Simulation summary

Within r2SCAN, the Y-Ni-Ga compound YNiGa5 [#123] is found to have an electron phonon coupling lambda of 0.48, a three lowest branches share of lambda of 31 %, a superconducting temperature of 0.82 K, a superconducting temperature anisotropic of 0.86 K, a superconducting temperature by McMillan's formula of 0.94 K and a superconducting temperature by Allen and Dynes formula of 0.96 K. Electrons in ZnSnP2 [P-4m2] was studied in r²SCAN+SOC (remark: The undoped crystal's own electrons and holes change the coefficient by 10 μV/K or more up to 10¹⁸ per cm³ at 900 K, and the second set's often at heavier doping and lower temperature too. Those values hang on the gap, and on giving electrons and holes the same relaxation time. r2SCAN usually makes a gap too narrow. HSE06 gives these bands a gap of 1.27 eV), where its highest power factor over relaxation time (with a coefficient of at least 100 microvolt per K, 300 K) equals 4.6 ×10¹⁰ W/(m K² s), its highest power factor over relaxation time (with a coefficient of at least 100 microvolt per K, 600 K) equals 14 ×10¹⁰ W/(m K² s) and its highest power factor over relaxation time (with a coefficient of at least 100 microvolt per K, 900 K) equals 42 ×10¹⁰ W/(m K² s). In7GaP8 (indium gallium phosphide) [#216] was studied in r²SCAN+rVV10, where its rms displacement along one axis at 298 K (In) equals 0.101 Å, its rms displacement along one axis at 298 K (Ga) equals 0.096 Å and its rms displacement along one axis at 298 K (P) equals 0.094 Å. Ba3Ga4Si2 [C2/m] was studied in r2SCAN, where its superconducting temperature at other mu star (0.10) equals 3.6 K and its superconducting temperature at other mu star (0.16) equals 1.8 K. Within r2SCAN, Y3ScO6 [R-3] (at 600 K) is found to have a frequency below which heat is carried (50%) of 70 cm-1 and a frequency below which heat is carried (90%) of 159 cm-1. Electrons in RbPt2S3 [R-3m] was studied in r²SCAN+SOC, where its Seebeck coefficient at 300 K (doping 1e+18 per cm³) equals -537 μV/K, its Seebeck coefficient at 300 K (doping 1e+19 per cm³) equals -340 μV/K, its Seebeck coefficient at 300 K (doping 1e+20 per cm³) equals -158 μV/K and its Seebeck coefficient at 300 K (doping 1e+21 per cm³) equals -45 μV/K. Within r²SCAN+U, FeSc(AsO4)2 [I-4m2] is found to have a mean phonon frequency (Fe) of 189 cm-1, a mean phonon frequency (Sc) of 278 cm-1, a mean phonon frequency (As) of 334 cm-1 and a mean phonon frequency (O) of 463 cm-1. Holes in the valence band of InGa2N3 (indium gallium nitride) [#36] was studied in HSE06+SOC, where its highest power factor over relaxation time (300 K) equals 12 ×10¹⁰ W/(m K² s), its highest power factor over relaxation time (600 K) equals 36 ×10¹⁰ W/(m K² s) and its highest power factor over relaxation time (900 K) equals 61 ×10¹⁰ W/(m K² s). Within r²SCAN+rVV10, WMo2S6 (tungsten molybdenum sulfide) [#187] (remark: without LO-TO splitting) is found to have a top optical phonon of 473 cm-1. Cu2GeO3 [#9] was studied in r2SCAN (remark: signs depend on the cell's orientation), where its piezoelectric strain coefficient (d11) equals 12.2 pC/N, its piezoelectric strain coefficient (d12) equals -3.3 pC/N, its piezoelectric strain coefficient (d13) equals -1.6 pC/N, its piezoelectric strain coefficient (d15) equals -8.3 pC/N, its piezoelectric strain coefficient (d24) equals -18.2 pC/N and its piezoelectric strain coefficient (d26) equals -10.1 pC/N. Within r²SCAN+SOC, n-type carriers in As2F12Pd [#2] (remark: The undoped crystal's own electrons and holes change the coefficient by 10 μV/K or more up to 10¹⁸ per cm³ at 600 K and up to 10¹⁹ at 900 K, and the second set's often at heavier doping and lower temperature too. Those values hang on the gap, and on giving electrons and holes the same relaxation time. r2SCAN usually makes a gap too narrow. HSE06 gives these bands a gap of 2.97 eV; The electrons are so heavy that they may hop rather than move in bands, which the calculation assumes) is found to have a Seebeck coefficient at 900 K (doping 1e+18 per cm³) of -510 μV/K, a Seebeck coefficient at 900 K (doping 1e+19 per cm³) of -529 μV/K, a Seebeck coefficient at 900 K (doping 1e+20 per cm³) of -401 μV/K and a Seebeck coefficient at 900 K (doping 1e+21 per cm³) of -197 μV/K. Within r2SCAN, Cu2MgSiS4 [I-42m] is found to have a rms displacement along one axis at 298 K (Cu) of 0.122 Å, a rms displacement along one axis at 298 K (Mg) of 0.113 Å, a rms displacement along one axis at 298 K (Si) of 0.083 Å and a rms displacement along one axis at 298 K (S) of 0.093 Å. Cu2ZnZrS4 (copper zinc zirconium sulfide) [#121] was studied in r2SCAN (remark: signs depend on the cell's orientation), where its piezoelectric stress coefficient (e14) equals 0.13 C/m² and its piezoelectric stress coefficient (e36) equals 0.15 C/m². Mg2Cd2TeSe3 [C2] (at 300 K) was studied in r²SCAN+rVV10, where its median free path (heat carriers) equals 130 nm, its median speed (heat carriers) equals 1.9 km/s and its median lifetime (heat carriers) equals 59 ps. Holes in the valence band of Al10O19Si2 [#6] was studied in r²SCAN+SOC (remark: The holes are so heavy that they may hop rather than move in bands, which the calculation assumes), where its highest power factor over relaxation time (300 K) equals 3.0 ×10¹⁰ W/(m K² s), its highest power factor over relaxation time (600 K) equals 4.2 ×10¹⁰ W/(m K² s) and its highest power factor over relaxation time (900 K) equals 4.8 ×10¹⁰ W/(m K² s). GeSe2Sn [#26] (T = 300 K) was studied in r²SCAN+rVV10, where its lattice thermal conductivity within one 100 nm grain (a) equals 2.8 W/(m K), its lattice thermal conductivity within one 100 nm grain (b) equals 1.1 W/(m K) and its lattice thermal conductivity within one 100 nm grain (c) equals 0.74 W/(m K). N-type carriers in vacancy-ordered double perovskite Br6Rb2Te [#225] was studied in r²SCAN+SOC, where its Seebeck coefficient at 600 K (doping 1e+18 per cm³) equals -594 μV/K, its Seebeck coefficient at 600 K (doping 1e+19 per cm³) equals -397 μV/K, its Seebeck coefficient at 600 K (doping 1e+20 per cm³) equals -208 μV/K and its Seebeck coefficient at 600 K (doping 1e+21 per cm³) equals -60 μV/K. Within r2SCAN, Co2AlSi2 (cobalt aluminum silicide) [#164] (T = 300 K) is found to have a cubic forces at classical thermal displacements percent of harmonic of 15, a four phonon percent of heat carrying phonons scattering of 4 and a tunnelling percent of conductivity of 1. Within r²SCAN+U and HSE06, BiNi2ScO6 [R3] is found to have a largest longitudinal e of 0.72 C/m², a largest longitudinal d of 3.5 pC/N, a largest shear d of 4.5 pC/N, a size of hydrostatic d of 2.5 pC/N, a largest longitudinal g of 27.1 mV m/N and a largest thickness coupling k2 of 1.7 %. Holes in the valence band of AgAsO6Te [#163] was studied in r²SCAN+SOC (remark: The undoped crystal's own electrons and holes change the coefficient by 10 μV/K or more up to 10¹⁸ per cm³ at 600 K and up to 10¹⁹ at 900 K, and the second set's often at heavier doping and lower temperature too. Those values, of which some even have their sign reversed, hang on the gap, and on giving electrons and holes the same relaxation time. r2SCAN usually makes a gap too narrow. HSE06 gives these bands a gap of 2.06 eV), where its Seebeck coefficient at 600 K (doping 1e+18 per cm³) equals 778 μV/K, its Seebeck coefficient at 600 K (doping 1e+19 per cm³) equals 616 μV/K, its Seebeck coefficient at 600 K (doping 1e+20 per cm³) equals 418 μV/K and its Seebeck coefficient at 600 K (doping 1e+21 per cm³) equals 217 μV/K. Holes in the valence band of Al2CaF2O8Sr5 [#42] was studied in r²SCAN+SOC, where its Seebeck coefficient at 600 K (doping 1e+18 per cm³) equals 756 μV/K, its Seebeck coefficient at 600 K (doping 1e+19 per cm³) equals 557 μV/K, its Seebeck coefficient at 600 K (doping 1e+20 per cm³) equals 360 μV/K and its Seebeck coefficient at 600 K (doping 1e+21 per cm³) equals 166 μV/K. GeMnO6Sn [#102] was studied in r²SCAN+U and HSE06, where its static permittivity equals 15.6. Within r²SCAN+rVV10 and r²SCAN, Ba5OSe4 [I4] is found to have an elastic constant (C16) of -8.0 GPa. Within r2SCAN, Hf3NiPd3As4 (hafnium nickel palladium arsenide) [#6] (T = 300 K) is found to have a frequency below which heat is carried (50%) of 41 cm-1 and a frequency below which heat is carried (90%) of 83 cm-1. Within r²SCAN+SOC, electrons in Y2P4O13 [C2221] is found to have a Seebeck coefficient at 600 K (doping 1e+18 per cm³) of -509 μV/K, a Seebeck coefficient at 600 K (doping 1e+19 per cm³) of -313 μV/K, a Seebeck coefficient at 600 K (doping 1e+20 per cm³) of -133 μV/K and a Seebeck coefficient at 600 K (doping 1e+21 per cm³) of -13 μV/K. Ta2B (tantalum boride) [#140] was studied in r2SCAN, where its percent change of axes for 1 percent of volume (a) equals 0.33 and its percent change of axes for 1 percent of volume (c) equals 0.35. Within r²SCAN+rVV10, Ge3Se2Te [#156] (T = 300 K) is found to have a lattice thermal conductivity of 2.1 W/(m K), an isotopically pure lattice thermal conductivity of 2.1 W/(m K), a lattice thermal conductivity in 100 nm grains of 1.8 W/(m K), a lattice thermal diffusivity of 1.3 mm²/s, an isochoric heat capacity of 1.66 MJ/(m³ K) and a heat capacity weighted anharmonic linewidth percent of frequency of 3.0. NbAs [I41md] was studied in r²SCAN+SOC (remark: The undoped crystal's own electrons and holes change the coefficient by 10 μV/K or more up to 10²⁰ per cm³ at 300 K, up to 10²⁰ at 600 K and up to 10²¹ at 900 K, and the second set's often at heavier doping and lower temperature too. Those values, of which some even have their sign reversed, hang on the overlap, and on giving electrons and holes the same relaxation time. r2SCAN can close a real gap. HSE06 gives these bands no gap), where its undoped Seebeck coefficient (a, 300 K) equals -17 μV/K, its undoped Seebeck coefficient (a, 600 K) equals -8 μV/K, its undoped Seebeck coefficient (a, 900 K) equals -7 μV/K, its undoped Seebeck coefficient (c, 300 K) equals 0 μV/K, its undoped Seebeck coefficient (c, 600 K) equals -10 μV/K and its undoped Seebeck coefficient (c, 900 K) equals -28 μV/K. Holes in the valence band of NaBaP (sodium barium phosphide) [#189] was studied in r²SCAN+SOC, where its Seebeck coefficient at 600 K (doping 1e+18 per cm³) equals 533 μV/K, its Seebeck coefficient at 600 K (doping 1e+19 per cm³) equals 339 μV/K, its Seebeck coefficient at 600 K (doping 1e+20 per cm³) equals 174 μV/K and its Seebeck coefficient at 600 K (doping 1e+21 per cm³) equals 108 μV/K. SrMg5P4 (strontium magnesium phosphide) [#164] (T = 300 K) was studied in r2SCAN, where its frequency below which heat is carried (50%) equals 72 cm-1 and its frequency below which heat is carried (90%) equals 220 cm-1. the Sc-Pd-Zn compound ScPdZn [#63] was studied in r2SCAN, where its energy of formation equals -0.74 eV/atom. Mo2Se3Te [#156] was studied in r²SCAN and r²SCAN+rVV10, where its electronic permittivity equals 13.8, its ionic permittivity equals 0.59, its refractive index equals 3.72, its birefringence equals 1.428, its reflectance below the gap equals 0.332 and its electronic polarisability equals 25.3 Å³ per formula unit.